Calculated properties

formula & symmetry & system & method & remark & ²⁷Al principal hyperfine constant Aii (smallest in magnitude) [MHz] & intermediate-magnitude principal value of the ²⁷Al hyperfine tensor [MHz] & principal ²⁷Al hyperfine coupling of largest magnitude [MHz] \\
\hline
wurtzite AlN & P63mc & C on N's site next to Ga on Al's site, charge 0, spin 1/2, about C1 symmetry, nucleus: Al with 3 N at 1.87 to 1.89 Å and 1 C at 2.04 Å, 2.04 Å from the atom with the most spin & HSE06 & the isotropic part lacks core polarization & 36.1 & 36.6 & 93.1 \\